CsPF4 (C2) by LDA => volume 18.1 Å³ per atom
C<sub>4</sub>H<sub>10</sub>Se (#4) by PET-OMAD-S+D3(BJ) (machine-learned potential) => volume 8.8 Å³ per atom
Ba<sub>3</sub>YZn<sub>4</sub> (#123) by GGA-PBEsol => volume 28.7 Å³ per atom
Ti<sub>2</sub>TaCu<sub>6</sub> (#191) by EAM (force field) => volume 13.9 Å³ per atom